DFT results

Calculations on CuMoZr2 (space group P4/mmm, no. 123) with DFT-PBEsol yield a lowest optical phonon at the zone centre (negative if imaginary) of 100.7 cm⁻¹.
With HSE12s, we obtain for a (110)-oriented In3Sr2Ba surface (space group P4/mmm, no. 123) (8.6 Å slab) (remark: doubtful: it includes the strain energy of another functional's geometry) a surface energy of 0.53 J/m2.
Calculations on the (101) surface of Y2Sc4Sn3O2 (space group I4/mmm) (4.3 Å film) with DFT-HSE06 (remark: doubtful: it includes the strain energy of another functional's geometry) yield a surface energy of 1.16 J/m2.
In the lab, BaTiO3 (phase not stated) shows an electron affinity of 3.82 eV (conduction band minimum relative to vacuum). Calculations on the (100) surface of BaTiO3 (space group C2/m) (12.9 Å film) with optPBE-vdW yield an electron affinity of 1.80 eV.
With GAM, we obtain for a (10-10)-oriented PbZnYb surface (space group P63mc, no. 186) (8.1 Å slab) (remark: doubtful: it includes the strain energy of another functional's geometry) a surface energy of 0.64 J/m2.
Calculations on Al3RuTa2 (space group P63/mmc, no. 194) with DFT-HSE06 yield a density of states within about 0.4 eV of the Fermi level of 0.468 states/eV per atom.
With HSE12s, we obtain for a Br-on-S substitution (next to 2 Te and 1 Zr) in a sheet of ZrTeS4 (1 out of 48) (remark: doubtful: the cells may differ in a second way, such as a distortion that only some of them made, so their differences needn't come from the stated change) a theoretical widest gap near the Fermi level of 1.611 eV.
Calculations on an In-on-Sc substitution in Zr3Sc2N4 (space group P-3m1, no. 164) (1 out of 8) with DFT-r2SCAN yield a lattice constant a of 3.233 Å, a lattice constant c of 13.14 Å, a mean distance from the doped site to its 6 nearest neighbours of 2.318 Å and a change in volume per atom of 0.614 %.